Calculated properties

Task: estimate the r²SCAN + transition-state theory with r²SCAN vibrations result for the Ru vacancy on Ru/Si-terminated Pnma Ru2Si(010) (ideal cut) (remark: this method missed its lab check on pure metals' adatoms; a lower path may exist; may include the magnetism of the slab's underside; uses lower magnetic states in which it wasn't relaxed; this ideal face wouldn't be stable in equilibrium).
Answer: log10 of the defect's own diffusion coefficient in cm²/s at 300 °C (across [100]) -20.1, log10 of the surface mass-transport diffusivity δD in cm³/s at 100 °C (across [100], stoichiometric crystal) -48.9, log10 of the surface mass-transport diffusivity δD in cm³/s at 300 °C (across [100], stoichiometric crystal) -34.8 and log10 of the surface mass-transport diffusivity δD in cm³/s at 400 °C (across [100], stoichiometric crystal) -31.0

Q: What does HSE06 (partly with r²SCAN force constants) + T-matrix and Boltzmann transport give for Ga-site Fe (Fe_Ga) in GaN (neutral charge state, spin moment 5 μB, defect density 1×10²⁰ cm⁻³) (remark: the same calculation in r2SCAN missed its lab check; leaves out scattering by the defect's spin or reorientation)?
A: The mean phonon-defect scattering rate from the mass change alone (1 THz) is 0.0017 ns⁻¹, the mean phonon-defect scattering rate from the mass change alone (1.5 THz) is 0.0088 ns⁻¹, the mean phonon-defect scattering rate from the mass change alone (2 THz) is 0.029 ns⁻¹, the mean phonon-defect scattering rate from the mass change alone (3 THz) is 0.17 ns⁻¹, the mean phonon-defect scattering rate from the mass change alone (4 THz) is 0.78 ns⁻¹ and the mean phonon-defect scattering rate from the mass change alone (6 THz) is 6.1 ns⁻¹.

Task: estimate the transition-state theory on HSE06-D3(BJ)//r²SCAN+rVV10 result for methoxo(methyl)bis(methylcyclopentadienyl)hafnium adsorbed on a full inhibitor layer of (dimethylamino)trimethylsilane (bound by SiMe3(NMe2) + H* → SiC3H9* + C2H7N; 2.5 per nm²), less one molecule per cell, on amorphous HfO₂ with 6.7 OH per 100 Å² of surface (A = 1.19 nm² per cell) (remark: not checked against measurements; one patch of a glass that a learned potential made; with estimated vibrations).
Answer: Arrhenius activation energy of molecular desorption (250 °C) 1.27 eV, log10 of the rate constant of molecular desorption in s⁻¹ (150 °C) 3.6, log10 of the rate constant of molecular desorption in s⁻¹ (250 °C) 6.5 and log10 of the rate constant of molecular desorption in s⁻¹ (350 °C) 8.5

Q: What does r²SCAN give for an O atom (bonded to 3 In and 1 Zn; 3.40 Å from the defect) at interstitial H (charge -1; as H on metal; nearest metals In at 1.8 Å, Zn at 2.0 Å, Zn at 2.5 Å, Ga at 3.2 Å and Zn at 3.2 Å) in amorphous InGaZnO4 (cooled at 270 K/ps) (remark: such values missed their lab check; a learned potential made the glass; usually not the lowest form at this charge; includes a lasting rearrangement of the glass)?
A: The quadrupole coupling C_Q of ¹⁷O is 2.85 MHz and the field-gradient asymmetry η is 0.72.

Task: estimate the r²SCAN-D4//ωB97X-D3(BJ) result for the gas-phase dissociative ionization e⁻ + FeCpH → FeCp + H⁺ + 2 e⁻ (remark: not checked against measurements; a ground state's spin is unsure).
Answer: thermochemical threshold energy at 0 K 16.69 eV

Q: What does harmonic transition-state theory on rev-vdW-DF2 give for the reaction SiICH₂CHCH₂* → CH₂CHCH₂* + SiI* on Si-terminated MnP-type RhSi(011) (axes b < a < c) (remark: this method missed its lab check on barriers)?
A: The log10 of the forward rate constant in s⁻¹ (200 °C) is 4.6, the log10 of the forward rate constant in s⁻¹ (300 °C) is 6.4, the log10 of the forward rate constant in s⁻¹ (400 °C) is 7.6 and the log10 of the backward rate constant in s⁻¹ (300 °C, per site at unit coverages) is 7.7.

Q: What does r²SCAN+rVV10 give for a C atom (bonded to 3 H and Al, and to Co of the surface) of intact adsorbed AlMe3 on (111)-oriented CoSi₂ with a bare surface ending in the atomic planes Si, Co, Si (areal coverage of 0.91 per square nanometer) (remark: at best metastable, as a reacted form is lower)?
A: The shortest bond length C-H is 1.09 Å, the longest bond length C-H is 1.12 Å, the bond length C-Al is 2.21 Å, the bond length C-Co (to the surface) is 2.14 Å and the height above the adsorbate-free surface's top heavy atom is 1.9 Å.

Q: What does transition-state theory on rev-vdW-DF2//r²SCAN+rVV10 (no better than guessing on published processes) give for the initial uptake of bis(ethylcyclopentadienyl)ruthenium with no inhibitor on Ru(0001), with a quarter layer of O in hcp hollows (2×2) versus methylated amorphous SiO2 (a model of SiOCH), with 2.8 Si-CH3 and 1.4 OH per nm² (precursor at 10 Pa) (remark: this method missed its lab check on sticking probabilities; first steps on ideal surfaces, not a film's selectivity; one patch of a glass that a learned potential made; the slab may have a lower form; this approach missed its lab check on selectivity; uptake on O-covered Ru may be too high; uptake on SiOCH may be too high)?
A: The log10 of the uptake rate on O-covered Ru over that on SiOCH (250 °C) is 17.8 and the log10 of the uptake rate on O-covered Ru over that on SiOCH (350 °C) is 15.0.

Q: What does one-shot HSE06 on r²SCAN+rVV10 orbitals and geometries give for a polar o-phase (Pca21) HfO₂ (001) film with 6 layers of metal ions and vacuum on both sides (polar axis c, 1×2 cell, with 2 × (OH⁻ added on the positive face and H⁺ added on the negative face), doped with 1 Ta for Hf and 1 N for O per 52 Å² cell, dopants in the middle layers) (remark: not checked against measurements)?
A: The solution energy (taking up monoclinic TaON and giving off monoclinic HfO2) is 0.528 eV per Ta.

Q: What does PBE0-D3(BJ) on r²SCAN+rVV10 geometries give for the reaction Si-H + H2S → Si-SH + H2 of one molecule with one Si-H bond in hydrogenated amorphous silicon carbonitride (a-SiCN:H, 39 at.% H, Si₃₆N₂₂C₂₈H₅₄ cell) (at one 1.49 Å bond picked as typical, with the attacked Si bonded to H at 1.49, N at 1.73, N at 1.78 and C at 1.95 Å, and the leaving H to 1 Si) (remark: barely checked against measurements; the glass is a bond-switching model; probably about 0.2 eV too low, to judge by coupled cluster on molecules)?
A: The transition-state energy (relative to the free gas and the empty glass) is 1.75 eV and the activation barrier (from the molecule's lowest state beside the bond) is 2.26 eV.

Q: What does transition-state theory on HSE06-D3(BJ)//r²SCAN+rVV10 give for the reaction PH2* → PH* + H* (decomposition of an adsorbed fragment; the group's H moves to a surface Si atom that is two bonds from its site, and its P atom bonds to a surface Ge atom that is two bonds from its site) at the two atoms of one dimer (Si-PH2 and Si-H) on otherwise clean Si(001)-2×1 with one Ge atom at the nearest like top-layer site not bonded to the site (A = 2.36 nm² per surface cell) (remark: r2SCAN+rVV10 missed its lab check on barriers; a bare dimer is flat rather than buckled in some state; a spin crossing wasn't calculated)?
A: The log10 of the rate constant of crossing the barrier in s⁻¹ (400 °C) is 5.5, the log10 of the rate constant of crossing the barrier in s⁻¹ (600 °C) is 7.1, the log10 of the rate constant of crossing the barrier in s⁻¹ (800 °C) is 8.2 and the log10 of the rate constant of crossing the barrier in s⁻¹ (1000 °C) is 8.9.

Task: estimate the r²SCAN+rVV10 result for EtOH adsorbed on β-Si3N4(0001) with 6.0 F and 6.0 NH per nm² (coverage 0.67 per nm², intact).
Answer: deformation energy of the surface 0.06 eV, deformation energy of the adsorbate 0.01 eV, interaction energy of the deformed adsorbate and surface -0.65 eV and nonlocal dispersion term of the adsorption energy -0.21 eV

Q: What does HSE06 give for interstitial K in alpha-GeTe (R3m) (remark: the guest may have taken a host atom's site; this charge state isn't settled)?
A: The distance from the K atom to its nearest neighbour, Ge (charge +1) is 3.06 Å and the distance from the K atom to its nearest neighbour, Te (charge -1) is 3.22 Å.

Task: estimate the PBE0-D3(BJ) result for the gas-phase reaction RhCl(CO)2 → Rh(CO)2 + Cl (remark: not checked against measurements).
Answer: reaction enthalpy at 298 K 359.6 kJ/mol and reaction entropy at 298 K and 1 bar 134 J/(mol K)

Q: What does LC-ωPBE-D3(BJ)/SMD//B3LYP-D4 with no outer waters give for the aqueous conversion of [Bi(HO2)(OH)(H2O)3]⁺ (roughly square pyramidal, singlet, ligand bound by 1 O, protonated at O) to [Bi(HO2)(OH)(H2O)4]⁺ (octahedral, singlet, ligand bound by 1 O, protonated at O) (balanced by liquid water; ligand, in any protonation state: peroxide) (remark: not checked against measurements)?
A: The standard Gibbs energy change at 25 °C is 19.8 kJ/mol.

Task: estimate the PBE0-D3(BJ)//ωB97X-D3(BJ) result for the pre-reactive complex for gas-phase ligand exchange between RhCl(CO)₂ and Al(CH₃)₃ to form Rh(CH₃)(CO)₂ and Al(CH₃)₂Cl (total electron spin 0) (remark: not checked against measurements).
Answer: enthalpy at 298 K relative to the separated reactants -132.1 kJ/mol

Task: estimate the HSE06 result for C on O's site next to interstitial F in alpha-quartz SiO2 (P3221) (charge 0, spin 1/2, about C1 symmetry, nucleus: O with 2 Si at 1.61 to 1.62 Å, 2.74 Å from the atom with the most spin).
Answer: isotropic ¹⁷O hyperfine coupling a -9.27 MHz, axial ¹⁷O hyperfine coupling b (A∥ = a + 2b) -2.16 MHz, quadrupole coupling eQVzz/h of ¹⁷O -5.15 MHz, field-gradient asymmetry η 0.20, net spin on the atom (in its Voronoi cell) 0.013 electrons and net s spin on the atom (in its PAW sphere) 0.001 electrons

Task: estimate the transition-state theory on ωB97M-V//r²SCAN+rVV10 result for GeH4 adsorbed on amorphous Al₂O₃ with 7.2 OH per 100 Å² of surface (A = 1.11 nm² per cell) (remark: not checked against measurements; includes a surface proton's move; one patch of a glass that a learned potential made; the slab has a lower form).
Answer: Arrhenius activation energy of molecular desorption (250 °C) 0.35 eV, log10 of the rate constant of molecular desorption in s⁻¹ (150 °C) 10.3, log10 of the rate constant of molecular desorption in s⁻¹ (250 °C) 11.1, log10 of the rate constant of molecular desorption in s⁻¹ (350 °C) 11.6 and log10 of the rate constant of molecular desorption in s⁻¹ (450 °C) 12.0

Task: estimate the CCSD(T)//PBE0-D3(BJ) result for the gas-phase reaction Rh(EtCp)(CO)2 → Rh(EtCp)(CO) + CO (remark: not checked against measurements; a ground state's spin is unsure).
Answer: reaction enthalpy at 298 K 222.5 kJ/mol

Task: estimate the transition-state theory on r²SCAN+rVV10 result for bis(ethylcyclopentadienyl)ruthenium adsorbed on a full inhibitor layer of (dimethylamino)trimethylsilane (bound by SiMe3(NMe2) → SiC5H14N* + ½ H2; 1.9 per nm²), less one molecule per cell, on Ru(0001) (clean surface) (1.57 nm² periodic slab, gas held at 10 Pa) (remark: not checked against measurements; with estimated vibrations).
Answer: log10 of the equilibrium fractional coverage by the intact molecule, ignoring reactions (250 °C) -2.7

Task: estimate the LAK with a full core hole on r²SCAN geometries result for the O atom (of those within 4 Å) whose 1s level changes most at an O vacancy (charge 0) in non-crystalline In-Zn oxide of metal composition In:Zn = 1:3 (remark: such values missed their lab check; a learned potential made the glass; most sites may ionize in a larger cell; some sites aren't minima in HSE06; some sites include a lasting rearrangement of the glass).
Answer: centroid of the O K-edge absorption (over 528 to 548 eV, with 1 eV broadening, calibrated to ZnO's measured peak, mean over the 8 sites where it's bonded to 1 In and 3 Zn) 538.39 eV, centroid of the O K-edge absorption (over 528 to 548 eV, with 1 eV broadening, calibrated to ZnO's measured peak, mean over the 3 sites where it's bonded to 4 Zn) 538.42 eV, shift of the onset of the O K-edge absorption (relative to the same atom without the defect, mean over 16 sites) -0.31 eV, shift of the onset of the O K-edge absorption (relative to the same atom without the defect, lowest of 16 sites) -0.94 eV, shift of the onset of the O K-edge absorption (relative to the same atom without the defect, highest of 16 sites) 0.01 eV and scatter (1σ) of the shift of the onset of the O K-edge absorption (over 16 sites) 0.25 eV

Task: estimate the RPBE//r²SCAN+rVV10 result for the reaction Zn(CH3)2(g) + H* → ZnCH3* + CH4(g) (exchange with a surface group; the molecule's C atom bonds to the surface group's H atom, and the rest of the molecule stays on the surface) at a surface P atom on H:InP(001)-2×2 (one H atom per surface dimer, 1.39 nm² supercell) (remark: not checked against measurements).
Answer: adsorption energy before reaction (negative if bound) 0.25 eV, reaction energy (from the separated reactants to the separated products) -0.97 eV, reaction energy (from the separated reactants to the adsorbed products, before desorption) -0.79 eV and desorption energy of the gaseous product -0.18 eV

Task: estimate the r²SCAN on r²SCAN+rVV10 geometries result for a C atom (in C4H9S; bonded to 2 H and 2 C; one of 2 alike) of reacted BuSH (split into C4H9S (on Mo) and H (on Mo)) on Mo(110), with half a layer of O in threefold hollows (2×1) (coverage 0.89 per nm²) (remark: other products may be lower; the hole is probably overscreened in this small cell).
Answer: Bader charge of C (with the core hole, counting its charge) -1.06 e and adsorbate's gain of Bader electrons with the core hole (which overstates the charge transfer) 0.36

Task: estimate the ωB97M-V//PBE0-D3(BJ) result for gaseous CdBr.
Answer: ground-state spin multiplicity 2